Calculated properties

With PBE+D3(BJ), we obtain for AlPS4 (space group I222) a relative energy E_rel (reference: P-42c structure) of 10.11 meV atom⁻¹.